First-principles data

r2SCAN run on tetragonal CoPd (102) surface (P4/nmm, tetragonal) finished: γ_surf = 1.72 J/m2
LDA run on tetragonal TaSiAs (P4/nmm, tetragonal) finished: ΔHf = -0.60 eV/atom
r2SCAN run on K5Ti3ON5 (Ima2) finished: mass density = 2.68 g/cm^3, atomisation energy per atom = 4.41 eV/atom
PBEsol run on orthorhombic Sc3SbO7 (C2221, orthorhombic) finished: ΔHf = -2.91 eV/atom
r2SCAN+rVV10 run on Ca3CdZnAs2S2 (R-3m) finished: ΔHf = -1.50 eV/atom
r2SCAN, of the electrons alone, at long wavelengths run on tetragonal NaBeAsO4 (I-4, tetragonal) finished: n = 1.619, linear birefringence = 0.009
r2SCAN+rVV10 run on trigonal Mn2Ga2Se5 (P-3m1, trigonal) finished: E_exf = 16.3 meV/Å^2, exfoliation energy E_exf (dispersion term omitted) = 2.9 meV/Å^2
r2SCAN+rVV10 run on orthorhombic Na3In2P3 (Cmc21, orthorhombic) finished: elastic shear modulus = 21 GPa, Young's modulus (Y) = 55 GPa
r2SCAN run on cubic Nb15Mn16Si (Fm-3m, cubic) finished: ΔHf = 0.01 eV/atom
r2SCAN run on orthorhombic La2Ni2Ga (Immm, orthorhombic) finished: compression modulus = 79 GPa
r2SCAN run on rhombohedral Er3NiPd (R3, rhombohedral) finished: compression modulus = 72 GPa
HSE06 run on triclinic Sr7Sn23Sb2O32 (P1, triclinic), treated as non-magnetic finished: V/N = 19.0 Å3/atom
r2SCAN run on trigonal HfHgB (P-3m1, trigonal) finished: mass density = 13.80 g/cm^3, energy relative to the most stable decomposition products = 0 meV/atom, atomisation energy per atom = 4.92 eV/atom, density of states at the Fermi level = 0.19 per eV per atom
PBEsol run on tetragonal HfTaMoTl (I4/mmm, tetragonal) finished: V/N = 20.3 Å3/atom
r2SCAN run on hexagonal YZrOs4 (10-12) surface (P63mc, hexagonal) finished: γ_surf = 2.42 J/m2
r2SCAN+rVV10 run on rhombohedral WTe2 (R3m, rhombohedral) finished: ΔHf = -0.07 eV/atom [experiment: WTe2 (Pmn21): formation enthalpy = -38 kJ/mol, or -0.131 eV/atom (single crystal, 298.15 K, fluorine combustion calorimetry)]
r2SCAN run on orthorhombic K3HgInS4 (101) surface (P212121, orthorhombic) finished: ionization potential = 4.25 eV
r2SCAN+rVV10 run on triclinic B2TeO6 (P-1, triclinic) finished: ΔHf = -1.85 eV/atom
HSE06 run on tetragonal BaMoS4 (I41/a, tetragonal) finished: calculated bandgap energy = 1.68 eV
r2SCAN+rVV10 run on orthorhombic Cs3BiSe4 (P212121, orthorhombic) finished: net magnetization = 0.00 μB/atom
r2SCAN run on orthorhombic CuVO3 (Pnma, orthorhombic) finished: V/N = 12.6 Å3/atom
HSE06 run on GaAlAs2 (P63mc) finished: net magnetization = 0.00 μB/atom
r2SCAN+rVV10 run on monoclinic Ba3Zr2S7 (P21/m, monoclinic) finished: Wulff-averaged surface energy = 0.57 J/m2, largest {hkl} Wulff area fraction = 25 %, Wulff shape flatness = 1.19, elongation of the Wulff shape = 1.24, sphericity of the equilibrium crystal shape = 0.89, 5 nm particle formation energy = -2.077 eV/atom
r2SCAN run on tetragonal Hf14Ru20Ga11 (I4/m, tetragonal) finished: elastic shear modulus = 111 GPa, Young's modulus (Y) = 282 GPa
HSE06 run on orthorhombic MgHfO3 (Pnma, orthorhombic) finished: calculated bandgap energy = 6.09 eV
r2SCAN run on cubic Sr2TiGeO6 (Fm-3m, cubic), neutral Va_O center finished: change in total cell magnetization due to one vacancy = 0.00 μB
r2SCAN run on tetragonal Zn8Ga4TaSb3N16 (P-4, tetragonal) finished: ΔHf = -0.28 eV/atom
G0W0@r2SCAN run on BeSi2CN2 (Cmc21), start: r²SCAN finished: minimum over k of Ec(k) − Ev(k) in r2SCAN-based G0W0 = 4.59 eV, G₀W₀/r²SCAN gap difference Eg(direct) − Eg(fundamental) = 0.00 eV
r2SCAN run on orthorhombic Pr3SmPd2Sn2O14 (Pmm2, orthorhombic) finished: ΔHf = -2.40 eV/atom
r2SCAN run on rhombohedral Li3Mn3O8 (R-3m, rhombohedral) finished: V/N = 9.5 Å3/atom
r2SCAN+rVV10 run on tetragonal CsTa25Te6Se4 (P4, tetragonal) finished: V/N = 23.6 Å3/atom
HSE06 run on tetragonal WO3 (I-42d, tetragonal) finished: net magnetization = 0.00 μB/atom